a regular As-As bond with added H and F near the interface of Al2O3 on As-terminated In0.5Ga0.5As(001) (depth 1.2 Å in the In0.5Ga0.5As, upper As-terminated (001) face against Al2O3, interface 1) was studied in HSE (remark: one site in one model; includes a wider rearrangement of the stack; not checked against measurements), where its ΔE_pass vs. H2 and F2 molecules, Fermi level at the In0.5Ga0.5As midgap (exothermic < 0) equals -4.42 eV and its passivation reaction energy (negative if exothermic) from HF (Fermi level at mid-gap of In0.5Ga0.5As) equals -1.52 eV.